First-principles data

| formula | space group | case | theory | remark | result |
|---|---|---|---|---|---|
| MgIn2P2 | P63/mmc | (10-10) surface, 13.6 Å film | r²SCAN+D4 | - | work function 5.1 eV |
| ScOCl | - | Te-for-Cl substitution (Te_{Cl}) in a sheet, 1 in 8 | HSE06 | doubtful | electron affinity 5.5 eV |